## S2Sc2Se (space group Immm, no. 71), Fe incorporated on the Sc sublattice (Fe_{Sc}), in the growth that favours it most
r2SCAN with HSE06 band edges results
formation energy for E_F in the middle of the band gap: 0.98 eV

## (110)-oriented Ag2In2SSe3 surface (space group C2, no. 5), outermost layer Ag, subsurface Se, Ag and Se, from the bulk band edges
HSE06 results
E_vac − E_VBM: 5.96 eV